WVO₄ (001) (#113), 11.1 Å film by DFT-PBEsol (remark: doubtful: the cell isn't fully relaxed) => surface energy γ 1.91 J/m²
V₃Ru₄Ni (100) (#139), 8.4 Å film by r2SCAN+rVV10 => surface energy γ 3.09 J/m²
Mg₄IrPtIn₂ (112̄0) (#187), 11.5 Å film by DFT-r2SCAN => surface energy γ 1.11 J/m²
La₂Zr₃Zn₂ (112̄0) (#160), 7.6 Å film by MACE-MPA-0 (machine-learned potential) => surface energy γ 0.97 J/m²